ordered Sn0.5Ge0.5(1 0 0) in Pmm2, 15.3 Å film with H-terminated surfaces by PBE -> centre-to-centre vertical distance between the film's highest and lowest atoms other than hydrogen 13.27 Å, d_min (non-H atoms only) 2.492 Å
diamond cubic Si in Fd-3m, (001) surface, 16.3 Å film, hydrogen-capped by PBEsol -> centre-to-centre vertical distance between the film's highest and lowest atoms other than hydrogen 14.89 Å, d_min (non-H atoms only) 2.342 Å
Ge2Si3Sn(1 0 0) in Imm2, 8.1 Å film with H-terminated surfaces by PBE -> centre-to-centre vertical distance between the film's highest and lowest atoms other than hydrogen 6.255 Å, d_min (non-H atoms only) 2.359 Å
4H-germanium(0001) in P63/mmc, 20.0 Å film with H-terminated surfaces by PBE -> centre-to-centre vertical distance between the film's highest and lowest atoms other than hydrogen 17.39 Å, d_min (non-H atoms only) 2.479 Å
ordered Sn0.25Ge0.75(11-20) in R3m, 4.2 Å film with H-terminated surfaces by PBEsol -> centre-to-centre vertical distance between the film's highest and lowest atoms other than hydrogen 2.148 Å, d_min (non-H atoms only) 2.434 Å
GeSi2(1 0 0) in Imm2, 7.8 Å film with H-terminated surfaces by r2SCAN -> centre-to-centre vertical distance between the film's highest and lowest atoms other than hydrogen 5.817 Å, d_min (non-H atoms only) 2.341 Å
bct carbon(1 0 1) in I4/mmm, 10.8 Å film with H-terminated surfaces by LDA -> centre-to-centre vertical distance between the film's highest and lowest atoms other than hydrogen 9.358 Å, d_min (non-H atoms only) 1.497 Å
wurtzite Si0.5Ge0.5(10-10) in P63mc, 10.1 Å film with H-terminated surfaces by PBEsol -> centre-to-centre vertical distance between the film's highest and lowest atoms other than hydrogen 7.836 Å, d_min (non-H atoms only) 2.391 Å
SiSn in Amm2, (010) surface, 16.9 Å film, hydrogen-capped by PBEsol -> centre-to-centre vertical distance between the film's highest and lowest atoms other than hydrogen 16.81 Å, d_min (non-H atoms only) 2.350 Å
GeSi5 in Imm2, (100) surface, 5.8 Å film, hydrogen-capped by PBE -> centre-to-centre vertical distance between the film's highest and lowest atoms other than hydrogen 3.886 Å, d_min (non-H atoms only) 2.353 Å
GeSi3Sn2(1 0 0) in Imm2, 4.1 Å film with H-terminated surfaces by PBEsol -> centre-to-centre vertical distance between the film's highest and lowest atoms other than hydrogen 2.266 Å, d_min (non-H atoms only) 2.335 Å
SnSiGe2 in Pmn21, (100) surface, 6.2 Å film, hydrogen-capped by PBEsol -> centre-to-centre vertical distance between the film's highest and lowest atoms other than hydrogen 4.196 Å, d_min (non-H atoms only) 2.383 Å
2H-carborundum(10-10), 16.1 Å film with H-terminated surfaces by PBE -> centre-to-centre vertical distance between the film's highest and lowest atoms other than hydrogen 14.27 Å, d_min (non-H atoms only) 1.884 Å
ordered Sn0.25Si0.75(11-20) in P3m1, 8.1 Å film with H-terminated surfaces by PBE -> centre-to-centre vertical distance between the film's highest and lowest atoms other than hydrogen 6.369 Å, d_min (non-H atoms only) 2.371 Å
ordered Ge0.75Si0.25(11-20) in R3m, 12.0 Å film with H-terminated surfaces by PBE -> centre-to-centre vertical distance between the film's highest and lowest atoms other than hydrogen 10.05 Å, d_min (non-H atoms only) 2.406 Å
ordered Sn0.5Ge0.25Si0.25(1 1 0) in C2/m, 18.3 Å film with H-terminated surfaces by PBE -> centre-to-centre vertical distance between the film's highest and lowest atoms other than hydrogen 16.87 Å, d_min (non-H atoms only) 2.397 Å
ordered Ge0.8Si0.2(1 0 0) in C2/m, 17.2 Å film with H-terminated surfaces by PBEsol -> centre-to-centre vertical distance between the film's highest and lowest atoms other than hydrogen 16.00 Å, d_min (non-H atoms only) 2.387 Å
CSi5(1 0 0) in I-4m2, 3.6 Å film with H-terminated surfaces by PBEsol -> centre-to-centre vertical distance between the film's highest and lowest atoms other than hydrogen 2.793 Å, d_min (non-H atoms only) 1.899 Å
Ge5Sn(11-20) in P3m1, 6.3 Å film with H-terminated surfaces by PBE -> centre-to-centre vertical distance between the film's highest and lowest atoms other than hydrogen 4.355 Å, d_min (non-H atoms only) 2.476 Å
ordered Si0.5Ge0.25Sn0.25(11-20) in P3m1, 4.0 Å film with H-terminated surfaces by PBEsol -> centre-to-centre vertical distance between the film's highest and lowest atoms other than hydrogen 2.172 Å, d_min (non-H atoms only) 2.340 Å
ordered Ge0.25Si0.75(1 0 0) in P2/m, 6.4 Å film with H-terminated surfaces by PBE -> centre-to-centre vertical distance between the film's highest and lowest atoms other than hydrogen 3.941 Å, d_min (non-H atoms only) 2.358 Å
Ge3Si2Sn(0 1 0) in Imm2, 12.1 Å film with H-terminated surfaces by r2SCAN -> centre-to-centre vertical distance between the film's highest and lowest atoms other than hydrogen 10.30 Å, d_min (non-H atoms only) 2.384 Å